Computed values

ScCuSe2 in P-421m | r2SCAN+D3(BJ) | average volume per atom: 19.8 A^3/atom
Zr2Pt2GaSb in I-42d, +1.6% strain applied along the [110] axis | PET-OMAD-S (machine-learned potential) | average volume per atom: 20.4 A^3/atom
La2ZnGa3Al4 in P-4m2 | AM05 | calculated energy gap: 0.00 eV
CaAu5 in P6/mmm | PBEsol | ab-plane electron-phonon resistivity at 300 K: 16.86 μΩ·cm | ρ_c (phonon-limited, 300 K): 7.298 μΩ·cm | dimensionless electron–phonon coupling λ_el-ph: 0.363 | electronic mean free path ℓ at 300 K: 11.62 nm
BeCd5Te6 in R3 | PBEsol | bulk modulus B_0: 42 GPa
Al2CTe in I-42d | PBEsol (remark: without LO-TO splitting) | highest-frequency Γ mode without LO–TO splitting: 726 cm⁻¹
SrMg4Sc in F-43m, +2.4% strain applied along the [110] axis | r2SCAN+D3(BJ) | average volume per atom: 26.7 A^3/atom
TaRu5Si4 in P4/mmm, (110)-plane biaxial strain: +1.5%, cell clamped out of plane | HSE06 | calculated energy gap: 0.00 eV
Sr2CdSb2 in Cmc21, -1% strain applied along the [001] axis | PBEsol | ΔE vs. the undeformed cell: 0.222 meV/atom | longitudinal stress in uniaxial tension (+) or compression (−): -0.222 GPa
Pb2Cd2S3Se in R-3m, +2.4% shear strain between [1-100] and [0001] | HSE06 | calculated energy gap: 1.18 eV
ordered MgS0.5Te0.5 in R3m, ε_biax = +3% in the (0001) plane | LDA | calculated smallest valence-to-conduction band gap at the same k-point: 1.410 eV
AgRh4Ti5 in P4/mmm | r2SCAN | density of states within about 0.2 eV of the Fermi energy: 1.121 states/eV per atom
scandium triiodide in R-3, ε_biax = -3% in the (0001) plane | DD-RSH-CAM | calculated energy gap: 3.50 eV
BaCuSn3 in I4mm, +1% biaxial strain in the (100) plane | HSE06 | minimum optical phonon frequency ω_min at the Γ point (imaginary modes negative): 63.35 cm⁻¹
Fe3Al in Fm-3m, +2% biaxial strain in the (001) plane, other dimensions held | HSE06 | net magnetization: 2.11 μ_B/atom; vs experiment: unstrained Fe3Al (Fm-3m): saturation moment per atom = 1.3 μB
ordered Rb0.8Na0.2H in R-3m | optB88-vdW | average volume per atom: 22.4 A^3/atom
Li4GaBr5 in I4/m | HSE06 | minimum optical phonon frequency ω_min at the Γ point (imaginary modes negative): -83.38 cm⁻¹
Ti2Sn in P63/mmc, under 4 GPa pressure | PBEsol (remark: doubtful: the average over energy may be far from the value at the Fermi level itself, and can even change the other way) | density of states within about 0.2 eV of the Fermi energy: 0.567 states/eV per atom
TiNb2Ga in P42/mmc | HSEsol | calculated energy gap: 0.00 eV
Tl3OI in Pm-3m | PBEsol (remark: without LO-TO splitting) | highest-frequency Γ mode without LO–TO splitting: 57 cm⁻¹
Ag2ZnGeS2Se2 in Fmm2 | PET-OMAD-S (machine-learned potential) (remark: without LO-TO splitting) | highest-frequency Γ mode without LO–TO splitting: 338 cm⁻¹
In2AlBAs4 in Amm2, +1.5% biaxial strain in the (001) plane | r2SCAN+rVV10 | average volume per atom: 23.1 A^3/atom
Cd2GeSiAs4 in I-4, under 6 GPa pressure | HSE06 | average volume per atom: 22.8 A^3/atom
Ba2Ta2O7 in Imma, +1.2% shear strain between [001] and [010] | r2SCAN | mean nearest-neighbour distance: 2.080 Å | shortest Ta–neighbor distance in the first coordination shell: 1.932 Å | longest Ta bond length in the first coordination shell: 2.040 Å
Mg2Y3Ag in P4/mmm | HSE06 | minimum optical phonon frequency ω_min at the Γ point (imaginary modes negative): 73.47 cm⁻¹
YCuMnGe2 in I-4m2 | r2SCAN | density of states within about 0.2 eV of the Fermi energy: 0.396 states/eV per atom | spin polarization around the Fermi energy: -36.84 % | maximum site-projected spin moment: 3.651 Bohr magnetons
K4H2ClBr in P2/m, under 4 GPa pressure | GW (G0W0 from r2SCAN) | calculated smallest valence-to-conduction band gap at the same k-point: 7.087 eV
Rb3HCl2 in P-3m1 | PET-MAD-S 1.6+D3(BJ) (machine-learned potential) | minimum optical phonon frequency ω_min at the Γ point (imaginary modes negative): 52.25 cm⁻¹
δ-gallium(III) oxide | PBEsol | minimum optical phonon frequency ω_min at the Γ point (imaginary modes negative): 139.3 cm⁻¹ | mean clamped-ion dielectric constant: 4.326 | orientationally averaged refractive index in the long-wavelength limit: 2.080 | refractive index difference n_e − n_o: 0.000; vs experiment: Ga2O3 (C2/m): electronic permittivity = 3.7 (from n squared), refractive index = 1.93
Cs3Bi3Te2SSe3 in Cm | HSE06 | mass density: 5.954 g/cm³ | mean nearest-neighbour distance: 3.059 Å | lattice constant a: 7.643 Å | b-axis length: 13.30 Å | unit-cell edge length c: 8.907 Å | β (conventional cell): 107.2 °
Y2ZnNi3 in R-3m | HISS | density of states within about 0.2 eV of the Fermi energy: 0.425 states/eV per atom
K2MnH5 in P4/mmm | PET-OMat-S (machine-learned potential) (remark: not the ground state) | bulk modulus B_0: 18 GPa